DFT results

* Fe-Pt-Ga compound FePt<sub>3</sub>Ga in C2/c: r2SCAN+rVV10 density of states within about 0.2 eV of the Fermi level 0.407 states/eV per atom, spin polarisation near the Fermi level -24.18 %, largest spin moment on one atom 3.396 μB
* CrMnSe<sub>4</sub> (chromium manganese selenide) in P2/m: HSE density of states within about 0.2 eV of the Fermi level 0.245 states/eV per atom, spin polarisation near the Fermi level 39.35 %, largest spin moment on one atom 3.687 μB